First-principles data

low-density a-InGaZnO4 (ρ = 5.24 g/cm³), Ga atom (with a share of the trapped electrons; neighbours O at 1.91, 1.92 and 1.92 Å; nearest metal Zn at 2.51 Å; 1.6 Å from the defect) at an O vacancy (charge 0; the missing O was bonded to 1 Ga and 3 Zn; nearest metals Ga at 1.6 Å, Zn at 1.7 Å, Zn at 2.5 Å, Zn at 2.6 Å and Zn at 3.7 Å) by r2SCAN ΔSCF (remark: not checked against measurements; a learned potential made the glass) -> core-electron binding energy shift ΔCEBE of Ga 2p from the Ga mean in the defect-free film -0.45 eV
β-Ga2O3 in C2/m, Zr on Ga's site, charge +1, on the Ga site with 6 O at 1.94 to 2.07 Å, atom: Ga with 4 O at 1.82 to 1.86 Å, 3.3 Å from the defect by r2SCAN ΔSCF (remark: such values missed their lab check, which had only other elements) -> ΔE_B(Ga 2p) relative to the same site in the perfect lattice 0.48 eV, Ga 2p core-level shift with respect to the site-averaged pristine bulk value 0.53 eV, Ga 2p BE shift due to initial-state effects, relative to the same lattice site in the pristine bulk 0.50 eV, final-state contribution to the Ga 2p core-level shift relative to the same site in the perfect crystal -0.02 eV
wurtzite GaN in P63mc, As on N's site next to P on N's site, charge +2, atom: Ga with 2 N at 1.85 Å, 1 P at 2.26 Å, 1 As at 2.33 Å and 1 Ga at 2.70 Å, 2.3 Å from the defect by PBEsol ΔSCF on r2SCAN geometries (remark: such values missed their lab check, which had only other elements) -> Ga 2p core-level shift relative to the perfect crystal 1.23 eV
amorphous 1:3:6 indium-gallium-zinc oxide, Ga atom (neighbours O at 1.85, 1.92 and 1.92 Å; H at 1.56 Å; nearest metal Zn at 2.82 Å; 1.56 Å from the defect) at an O vacancy holding one H (charge -1; as H on metal; the missing O was bonded to 1 Ga and 3 Zn; nearest metals Ga at 1.7 Å, Zn at 2.0 Å, Zn at 2.7 Å, Zn at 3.1 Å and Zn at 3.2 Å) by LAK ΔSCF on r2SCAN geometries (remark: not checked against measurements; a learned potential made the glass; it may ionize in a larger cell; metals trap two of the electrons, and in HSE06 such forms are almost never as stable as charge +1; without the cell's charged background, about 0.2 eV higher per unit of positive charge) -> core-electron binding energy shift ΔCEBE of Ga 2p from the Ga mean in the defect-free film 0.29 eV